crystal; space group; method; remark; result; experimental value
cubic Li2AuGa intermetallic; F-43m, no. 216; r²SCAN+SOC; -; "density of states N(E) averaged over approximately E_F ± 0.2 eV 0.282 states/eV per atom; ⟨v_F⟩ 10.56 10⁵ m/s"; -
orthorhombic NiAl intermetallic; Amm2, no. 38; PBEsol; -; calculated bandgap energy 0.00 eV; NiAl (CsCl structure, Pm-3m): band gap 0 eV (metallic, no gap)
rhombohedral calcium aluminum tin oxide CaAl2SnO6; R3, no. 146; LDA; -; calculated smallest direct gap 2.894 eV; -
rhombohedral thallium tantalum fluoride TlTaF6; R-3m, no. 166; HSE06; -; calculated smallest direct gap 7.001 eV; -
orthorhombic hafnium vanadium silicide HfV2Si6; C222, no. 21; HISS; -; density of states N(E) averaged over approximately E_F ± 0.2 eV 0.203 states/eV per atom; -
trigonal cadmium titanium tungsten oxide CdTiWO6; P312, no. 149; B3LYP; without LO-TO splitting; top zone-centre optical mode 802 cm-1; -
Mg5SSe4; I4/mmm; r2SCAN; -; formation enthalpy -1.50 eV/atom; -
PbWO5; Cm; AM05; -; cell volume per atom 15.5 A^3/atom; -